Formula; Space group; System; Method; Result
VCrMnSi; F-43m; -; PBEsol+DMFT; "largest lasting moment of a d shell in the paramagnet 0.729 μB; largest instantaneous moment of a d shell 2.066 μB; mass enhancement of the quasiparticles 1.701"
HfFeRhIn; F-43m; neutral hafnium on the iron site (Hf_Fe), periodic cell with 32 atoms; PBEsol+DMFT; "largest lasting moment of a d shell in the paramagnet 0.819 μB; largest instantaneous moment of a d shell 1.839 μB"